First-principles data

HfRhSn [Pnma]
functional: DFT-HSE06
formation energy from the elements: -0.77 eV per atom

ordered Ba0.5Sr0.5SbO3 [Cm], in the BaSrBi2O6 lattice
functional: DFT-HSE06
calculated minimum direct energy gap: 2.636 eV
median photon energy of the optical transitions: 6.680 eV